Simulation summary

r²SCAN predicts that P on Si sites at the (211) twin boundary in C11b MoSi$_2$ (one Si atom replaced by solute per 0.85 nm² of GB, 1.2 Å from the boundary plane) (remark: not checked against measurements) has a segregation energy from a substitutional site in bulk MoSi2 (negative if bound) of -0.40 eV.